Simulation summary

| compound | method | calculated excess of the least direct gap over the band gap by G0W0, before the exciton [eV] |
|---|---|---|
| matlockite-type BaHCl | G0W0@r²SCAN | 0.00 |